Simulation summary

* Zn2SnO4 (Cmmm), Sb on Sn's site: DD-RSH-CAM transition level above valence band (+1/0) 3.70 eV, transition level below conduction band (+1/0) 0.01 eV
* KCdGeAs2 (110) surface (P-1), Cd-terminated, with As beneath: r2SCAN+rVV10 surface energy 0.44 J/m2